DFT results

With PBEsol, we obtain for Ta2Co intermetallic [I4/mcm, No. 140] a softest optical mode frequency at q = 0 (negative if unstable) of 99.62 1/cm. Calculations on Rb2SrMgBi2 intermetallic [P-4m2, No. 115] with AM05 yield a formation energy per atom of -0.54 eV per atom. With GFN1-xTB (tight binding), we obtain for BeAg2Br4 (beryllium silver bromide) [I-42m, No. 121] a mean atomic volume of 31.1 Å³/atom. Calculations on FrBe2BO3F2 [R32, No. 155] (-1% equibiaxial strain in (0001)) with PET-MAD-S 1.6+D3(BJ) (machine-learned potential) yield an E_strained − E_unstrained of 1.960 meV atom⁻¹ and a mean in-plane stress (negative in compression) of -2.230 GPa. With PBEsol, we obtain for CaZrO3 [R3c] a calculated minimum direct energy gap of 4.507 eV. With HSE06, we obtain for TaPd2 intermetallic [Cmcm, No. 63] (+1.6% equibiaxial strain in (001)) (remark: doubtful; without LO-TO splitting) a highest Γ-point phonon frequency of 215 1/cm. Calculations on Pb7Si (lead silicide) [P-43m, No. 215] with HSE06 yield a mean density of states in a window of roughly ±0.2 eV centred on E_F of 0.199 states/eV per atom. Calculations on SrMn2P2 (strontium manganese phosphide) [P-3m1, No. 164] (at the lattice parameters of CaMn2P2) with HSE06 (remark: doubtful: it relaxed to a cell whose proportions differ from the given one's by over 8%) yield a magnetization M of 2.00 Bohr magnetons per atom. With HSE06, we obtain for chalcopyrite GaAlAs2 [I-42d] a calculated E_gap of 2.08 eV. With TASK, we obtain for RbKNa2MgZn3P4 [Cm, No. 8] (remark: doubtful) a hole conductivity effective mass (directional harmonic mean) of 0.605 m₀. With vdW-DF, we obtain for δ-AuSn (-1.2% equibiaxial strain in (0001)) (remark: without LO-TO splitting) a highest Γ-point phonon frequency of 133 1/cm. Calculations on CaCu2AgZn2 intermetallic [P-3m1, No. 164] with PBEsol yield a formation energy per atom of -0.12 eV per atom. Calculations on Sc2TiN3 (scandium titanium nitride) [P-3m1, No. 164] (at the lattice parameters of Sc2HfN3) with PBEsol yield a basal-plane ρ_e-ph at 300 K of 29.00 micro-ohm cm, a ρ_ph(300 K) along c of 55.89 micro-ohm cm, an e-ph coupling constant of 0.474 and an electronic mean free path at T = 300 K of 4.809 nm. With r²SCAN+D3(BJ)-ATM, we obtain for Cs2TiI2Br4 [I4/mmm] a hole conductivity effective mass (directional harmonic mean) of 1.003 m₀ and a highest Γ-point phonon frequency of the simulation cell of 254.3 1/cm. With PBEsol, we obtain for MgSr2Al7 intermetallic [P-4m2, No. 115] (remark: doubtful) a mean density of states in a window of roughly ±0.2 eV centred on E_F of 0.262 states/eV per atom. With PBEsol, we obtain for Pb3ZnS2Te2 [R3m, No. 160] a formation energy per atom of -0.29 eV per atom.